Computed values

1. InS (space group C2/m), sheet, layer number N = 1: PBEsol+D3 ionization potential 5.7 eV
2. Hg2Te3Zn (010) (space group Imm2), 6.9 Å thick: PBEsol+D3 ionization potential 5.0 eV